First-principles data

Crystal	System	Functional	Remark	Q_Bader(K), q = -1 [e]
cubic TiSrO3	point defect K_Sr	DFT-r2SCAN	the perfect host is probably unstable at 0 K	0.82